Calculated properties

| Formula | Symmetry | Method | Remark | Mixing enthalpy with respect to Imma WSnS4 and Imma WTiS4 [meV atom⁻¹] |
|---|---|---|---|---|
| W2TiSnS8 | C2/m | PET-OMAD-S (machine-learned potential) | doubtful: the cell and its end members may not have kept one structure | -0.466 |